Calculated properties

Task: estimate the r2SCAN+rVV10 result for C<sub>11</sub>H<sub>9</sub>Cl<sub>2</sub>N<sub>3</sub>O (P-1).
Answer: volume 11 Å³/atom

Q: What does r2SCAN+rVV10 give for Li<sub>2</sub>TcI<sub>6</sub> (R-3)?
A: The mean Bader basin volume (Li) is 4.0 Å³, the mean Bader basin volume (Tc) is 16.0 Å³ and the mean Bader basin volume (I) is 44.3 Å³.